DFT results

- monoclinic RuSe2Br6 (space group C2/m): r2SCAN+rVV10 effective mass mn* for electrons 15° away from [101] 0.60 m_e, electron effective mass along b 1.6 m_e, effective electron mass at 31° to the c direction 7.0 m_e
- monoclinic tin sesquioxide (space group C2/m): r2SCAN+rVV10 electron eff. mass (13° off the (100) normal) 0.31 m_e, electron effective mass along b 0.39 m_e, effective electron mass at 13° to the c direction 0.45 m_e
- monoclinic NaCaSiO3(OH) (space group P21): r²SCAN electron effective mass in a direction tilted 18 degrees from the perpendicular to the ab plane 0.50 m_e, electron mass transverse to that direction 0.47 m_e
- Cs3BaSr2Br9 (space group P-3m1): r2SCAN+rVV10 me* in the ab plane 0.43 m_e, electron m* (∥ c) 0.39 m_e
- triclinic Ag4P3Se4 (space group P-1): r²SCAN effective mass mn* for electrons 26° away from [11−1] 0.38 m_e, electron effective mass at 17° from the normal to the ac plane 0.42 m_e, effective mass mn* for electrons 4° away from [101] 0.90 m_e
- triclinic C9H14Br2O2 (space group P-1): r2SCAN+rVV10 electron eff. mass (17° off the (100) normal) 7.1 m_e, electron effective mass at 17° from the normal to the ac plane 10 m_e, effective electron mass at 17° to the c direction 31 m_e
- monoclinic Al2Se5 (space group C2/m): r2SCAN+rVV10 electron effective mass along b 0.15 m_e, effective electron mass at 16° to the c direction 0.52 m_e, electron eff. mass (16° off the (100) normal) 1.6 m_e
- monoclinic Rb3Bi2PuS6 (space group C2/m): r2SCAN+rVV10 electron m* (∥ a) 5.4 m_e, electron effective mass along b 26 m_e
- monoclinic ordered Sr0.5Ca0.5Br2 (space group P2/m): r2SCAN+rVV10 electron effective mass along b 0.56 m_e, effective electron mass at 11° to the c direction 0.67 m_e, electron eff. mass (11° off the (100) normal) 0.85 m_e
- rhombohedral RaB2H6 (space group R3m): r2SCAN+rVV10 me* in the ab plane 0.67 m_e, electron m* (∥ c) 5.0 m_e
- monoclinic Ca2AsPO7 (space group Cm): r²SCAN effective mass mn* for electrons 10° away from [10−1] 0.50 m_e, electron effective mass along b 0.64 m_e, electron effective mass in a direction tilted 21 degrees from the perpendicular to the ab plane 0.66 m_e
- trigonal TbGaTeO6 (space group P312): r²SCAN me* in the ab plane 0.47 m_e, electron m* (∥ c) 0.51 m_e
- monoclinic barium carbonate (space group P21/m): r²SCAN effective electron mass along c* 0.91 m_e, electron effective mass along b 1.2 m_e, electron m* (∥ a) 5.4 m_e
- C11H11N9O3 (space group P-1): r2SCAN+rVV10 effective electron mass at 3° to the c direction 2.8 m_e, electron effective mass at 21° from the b axis 6.7 m_e, electron eff. mass (8° off the (100) normal) 37 m_e
- Rb3ErY2Se6 (space group C2/m): r2SCAN+rVV10 electron m* (∥ a) 0.47 m_e, electron effective mass along b 0.47 m_e, effective electron mass along c* 0.69 m_e
- trigonal LiBaYCl6 (space group P-31c): r2SCAN+rVV10 me* in the ab plane 3.0 m_e, electron m* (∥ c) 7.6 m_e
- Li3HfV2Se6 (space group C2/m): r²SCAN electron effective mass along b 15 m_e, electron effective mass at 2° from the a axis 32 m_e
- rhombohedral Ni5O8 (space group R-3m): r2SCAN+U me* in the ab plane 1.1 m_e, electron m* (∥ c) 1.4 m_e
- trigonal SrNbVO6 (space group P3): r²SCAN me* in the ab plane 8.2 m_e, electron m* (∥ c) 42 m_e
- Na3Pm2TmSe6 (space group C2/m): r2SCAN+rVV10 electron m* (∥ a) 0.45 m_e, electron effective mass along b 0.45 m_e, effective electron mass along c* 0.65 m_e
- monoclinic C20H10F6 (space group C2/c): r2SCAN+rVV10 electron effective mass at 18° from the a axis 1.9 m_e, electron effective mass in a direction tilted 18 degrees from the perpendicular to the ab plane 21 m_e
- triclinic V4O7F5 (space group P1): r2SCAN+U effective mass of electrons in the [110] direction 0.62 m_e, effective mass mn* for electrons 2° away from [101] 27 m_e
- K2CmF7 (space group C2/c): r²SCAN effective electron mass at 3° to the c direction 7.1 m_e, electron effective mass along b 12 m_e
- orthorhombic potassium thioarsenate (space group Pnma): r2SCAN+rVV10 electron effective mass along b 0.60 m_e, electron m* (∥ a) 2.0 m_e, electron m* (∥ c) 2.5 m_e